Calculated properties

Within PET-OMat-S (machine-learned potential), NiPtCo (space group P3m1, no. 156) (ε_biax = -1.5% in the (11-20) plane) is found to have an energy relative to the unstrained structure of 7.198 meV/atom and a mean biaxial stress (tension positive) of -6.079 GPa.